Calculations on NaBi$_{2}$NbSe$_{6}$ (space group C2/m) with GGA-PBEsol yield a ⟨d$_{NN}$⟩ (Na site, 7-fold coordination) of 3.266 angstrom.